Computed values

HSE06 predicts that an As monovacancy (V_As) in zinc-blende GaAs (ground-state configuration in each charge state) has an ε(+1/-1) − E_VBM at ΔV/V = -1.5% (hydrostatic) of 0.739 eV, an ε(+1/-1) − E_VBM at ΔV/V = +1.5% (hydrostatic) of 0.866 eV, a thermodynamic transition level +1/-1 above the valence band edge for -2% biaxial strain on (001), in the most stable defect orientation of 0.488 eV, a thermodynamic transition level +1/-1 above the valence band edge for +2% biaxial strain on (001), in the most stable defect orientation of 0.706 eV, an ε(+1/-1) − E_VBM for the lowest-energy orientation under [110] uniaxial stress at -1% strain of 0.716 eV and an ε(+1/-1) − E_VBM for the lowest-energy orientation under [110] uniaxial stress at +1% strain of 0.787 eV. HSE06 predicts that the Ti–C complex (Ti_Hf–C_O) in HfO2 (Pca21, no. 29) (ground-state configuration in each charge state) (remark: its two charges lie on unlike sites or axes; not checked against measurements) has an ε(+2/-2) − E_VBM at ΔV/V = -1.5% (hydrostatic) of 3.356 eV, an ε(+2/-2) − E_VBM at ΔV/V = +1.5% (hydrostatic) of 3.310 eV, a CTL (+2/-2) referenced to the valence band edge, -2% in-plane biaxial strain on (001) of 3.338 eV, a CTL (+2/-2) referenced to the valence band edge, +2% in-plane biaxial strain on (001) of 3.303 eV, a Fermi level above E_V at which the stable charge state changes between +2 and -2, at -1% strain under uniaxial stress along [100] of 3.331 eV and a Fermi level above E_V at which the stable charge state changes between +2 and -2, at +1% strain under uniaxial stress along [100] of 3.330 eV. HSE06 gives Rh in an interstitial position (Rh_i) in diamond cubic Si (ground-state configuration in each charge state) an ε(+1/0) − E_VBM at ΔV/V = -1.5% (hydrostatic) of 0.167 eV, an ε(+1/0) − E_VBM at ΔV/V = +1.5% (hydrostatic) of 0.185 eV, an ε(+1/0) − E_VBM for the lowest-energy orientation under [110] uniaxial stress at -1% strain of 0.068 eV and an ε(+1/0) − E_VBM for the lowest-energy orientation under [110] uniaxial stress at +1% strain of 0.129 eV. HSE06 gives N on Al's site in wurtzite AlN (P63mc) (in its lowest form at each charge) (remark: not checked against measurements) an ε(+2/+1) − E_VBM at ΔV/V = -1.5% (hydrostatic) of 1.391 eV, an ε(+2/+1) − E_VBM at ΔV/V = +1.5% (hydrostatic) of 1.212 eV, a CTL (+2/+1) referenced to the valence band edge, -2% in-plane biaxial strain on (001) of 1.760 eV, a CTL (+2/+1) referenced to the valence band edge, +2% in-plane biaxial strain on (001) of 0.776 eV, an ε(+2/+1) − E_VBM for the lowest-energy orientation under [100] uniaxial stress at -1% strain of 1.304 eV and an ε(+2/+1) − E_VBM for the lowest-energy orientation under [100] uniaxial stress at +1% strain of 1.165 eV. HSE06 gives a vacancy of Si in ZrSiO4 (I41/amd) (in its lowest form at each charge) (remark: the same atoms are lower as another defect; a doubtful state; the supercell may bias an open shell's anisotropy; not checked against measurements) an ε(0/-1) − E_VBM at ΔV/V = -1.5% (hydrostatic) of 2.274 eV, an ε(0/-1) − E_VBM at ΔV/V = +1.5% (hydrostatic) of 2.284 eV, a CTL (0/-1) referenced to the valence band edge, -2% in-plane biaxial strain on (001) of 2.290 eV, a CTL (0/-1) referenced to the valence band edge, +2% in-plane biaxial strain on (001) of 2.276 eV, an ε(0/-1) − E_VBM for the lowest-energy orientation under [100] uniaxial stress at -1% strain of 2.286 eV and an ε(0/-1) − E_VBM for the lowest-energy orientation under [100] uniaxial stress at +1% strain of 2.279 eV. HSE06 gives Zn on Ga's site next to Zn on Ga's site in InGaZnO4 (P2/m) (with its cations ordered, in its lowest form at each charge) (remark: the supercell may bias an open shell's anisotropy; not checked against measurements) an ε(+1/0) − E_VBM at ΔV/V = -1.5% (hydrostatic) of 0.006 eV, an ε(+1/0) − E_VBM at ΔV/V = +1.5% (hydrostatic) of 0.098 eV, a CTL (+1/0) referenced to the valence band edge, -2% in-plane biaxial strain on (001) of 0.014 eV, a CTL (+1/0) referenced to the valence band edge, +2% in-plane biaxial strain on (001) of 0.061 eV, a Fermi level above E_V at which the stable charge state changes between +1 and 0, at -1% strain under uniaxial stress along [100] of 0.058 eV and a Fermi level above E_V at which the stable charge state changes between +1 and 0, at +1% strain under uniaxial stress along [100] of 0.047 eV. HSE06 gives a C substitutional on B (C_B) in BN (F-43m, no. 216) (ground-state configuration in each charge state) (remark: not checked against measurements) an ε(+1/-1) − E_VBM at ΔV/V = -1.5% (hydrostatic) of 5.301 eV, an ε(+1/-1) − E_VBM at ΔV/V = +1.5% (hydrostatic) of 5.124 eV, a thermodynamic transition level +1/-1 above the valence band edge for -2% biaxial strain on (001), in the most stable defect orientation of 5.224 eV, a thermodynamic transition level +1/-1 above the valence band edge for +2% biaxial strain on (001), in the most stable defect orientation of 4.809 eV, an ε(+1/-1) − E_VBM for the lowest-energy orientation under [110] uniaxial stress at -1% strain of 5.156 eV and an ε(+1/-1) − E_VBM for the lowest-energy orientation under [110] uniaxial stress at +1% strain of 5.087 eV. HSE06 gives the vacancy–C complex (V_O–C_O) in beta-Ga2O3 (C2/m, no. 12) (ground-state configuration in each charge state) (remark: its two charges lie on unlike sites or axes; not checked against measurements) an ε(+2/0) − E_VBM at ΔV/V = -1.5% (hydrostatic) of 2.816 eV, an ε(+2/0) − E_VBM at ΔV/V = +1.5% (hydrostatic) of 2.768 eV, a CTL (+2/0) referenced to the valence band edge, -2% in-plane biaxial strain on (001) of 2.727 eV, a CTL (+2/0) referenced to the valence band edge, +2% in-plane biaxial strain on (001) of 2.740 eV, a Fermi level above E_V at which the stable charge state changes between +2 and 0, at -1% strain under uniaxial stress along [100] of 2.789 eV and a Fermi level above E_V at which the stable charge state changes between +2 and 0, at +1% strain under uniaxial stress along [100] of 2.788 eV.